r²SCAN+rVV10 gives niobium dioxide bromide in Ama2 a heat of formation of -2.34 eV atom⁻¹.
r²SCAN+rVV10 predicts that Nb4Hg2C3 in P-3m1 has a heat of formation of -0.51 eV atom⁻¹.
r2SCAN gives PtSiS in P213 a heat of formation of -0.79 eV atom⁻¹.
r²SCAN+rVV10 gives AlHF2 in C2 a heat of formation of -2.60 eV atom⁻¹.
r²SCAN+rVV10 predicts that PbCuTaS4 in I-4 has a heat of formation of -0.72 eV atom⁻¹.
optB86b-vdW predicts that ThOI2 in R3m has a heat of formation of -2.33 eV atom⁻¹. Measurements on ThOI2 (phase not stated) find a formation enthalpy of -996.6 kJ/mol (298 K).
r²SCAN+rVV10 predicts that YP2 in P2_1/c has a heat of formation of -1.23 eV atom⁻¹.
r2SCAN gives Na4MgMo3O12 in Ia-3 a heat of formation of -2.30 eV atom⁻¹.
PBE predicts that CaYGa2 in Pmmn has a heat of formation of -0.56 eV atom⁻¹.
HSE06+D3 predicts that GaAlS3 in Cc has a heat of formation of -1.00 eV atom⁻¹.
r2SCAN predicts that Mg6Rh4Pt2Al in I4/mmm has a heat of formation of -0.73 eV atom⁻¹.
PBE0 gives ZnSnF6 in R-3 a heat of formation of -2.58 eV atom⁻¹.
r2SCAN predicts that lithium hexafluorohafnate in P-31m has a heat of formation of -3.74 eV atom⁻¹.
r2SCAN gives Y2PaPO4 in R-3m a heat of formation of -3.45 eV atom⁻¹.
r2SCAN gives Mg4ZnO5 in C2/m a heat of formation of -2.69 eV atom⁻¹.
PBEsol gives BaAg2 in Imma a heat of formation of -0.25 eV atom⁻¹.